Ca₂BN₂ [I4/mmm] by r²SCAN => maximum atomic magnetic moment μ_max 0.08 μB, saturation magnetization 0.13 T, magnitude of the spin polarisation of the Fermi-level density of states 20 %, E(lowest non-FM order) − E(FM) 21.6 meV per magnetic atom
Li3Cu4CoO8 [C2/m] by r²SCAN => maximum atomic magnetic moment μ_max 0.66 μB, saturation magnetization 0.13 T, magnitude of the spin polarisation of the Fermi-level density of states 64 %, E(lowest non-FM order) − E(FM) 4 meV per magnetic atom